Simulation summary

We ran r²SCAN on a V_As–F complex near the interface of Al₂O₃ with As-terminated In₀.₅Ga₀.₅As(001) (distance from interface 1 1.1 Å, within In₀.₅Ga₀.₅As, upper (001) face ending in As and adjoining Al₂O₃) (remark: one site in one model; shallow levels aren't counted) and found that its stable charge across the gap of In0.5Ga0.5As is 2 e.